Calculated properties

At the GFN1-xTB (tight binding) level, Ag5BrCl3I (No. 44) (remark: doubtful: the cell and its end members may not have kept one structure) shows an energy of mixing from Ag5Cl3I2 and Ag5Cl3Br2 in the Immm structure of -3.091 meV/atom.